{"formula": "MoOCl4 on the (110) surface of molybdenum precovered with 5.3 hydrogen atoms per nm²", "case": "slab area 1.12 × 10⁻¹⁴ cm² per cell", "xc": "RPBE//rev-vdW-DF2", "remark": "the same calculation in rev-vdW-DF2 missed its lab check on clean surfaces; an adsorbed state may be short-lived; it may split as it lands", "energy of adsorption (negative = exothermic) [eV]": -3.60, "E_ads − E_ads(clean surface), positive if weaker [eV]": 0.28}